DFT results

r2SCAN meta-GGA gives Sc2SbO (Pmmn) an interband contribution to ε_2 at 3 eV of 11 and an interband contribution to ε_2 at 5 eV of 7.7.